Calculated properties

[Al(H2O)6]^3+ + C4H4O6^2- = [Al(C4H4O6)(H2O)4]^+ + 2 H2O (aqueous) (ligand, in any protonation state: L-tartrate) was studied in PBE0-D3(BJ)/SMD//B3LYP-D4 with no outer waters (remark: the same calculation in ωB97M-V/SMD missed its lab check; the method's mean absolute error on like measurements is 8.8 log units), where its log10 of the binding constant at 25 °C equals 20.3. An O atom (bonded to Ru, and to Si and Ti of the surface; one of 2 alike) of intact adsorbed RuO4 on bare TiSi2 (001) substrate (C54 phase) (θ = 0.64 nm⁻²) was studied in r²SCAN ΔSCF on r²SCAN+rVV10 geometries (remark: not checked against measurements; the thin slab distorts; the surface is metastable, as it has a lower form; partly dissociated, with a bond stretched by over 18%; at best metastable, as a reacted form is lower; a bond of the surface opens), where its core-level O 1s binding-energy shift (relative to O bonded to Ru in gaseous RuO4, after adding the adsorbate-free surface's work function) equals -5.28 eV, its initial-state part of the O 1s shift (relative to O bonded to Ru in gaseous RuO4, after adding the adsorbate-free surface's work function) equals -2.79 eV and its final-state (screening) part of the O 1s shift (relative to O bonded to Ru in gaseous RuO4, after adding the adsorbate-free surface's work function) equals -2.49 eV.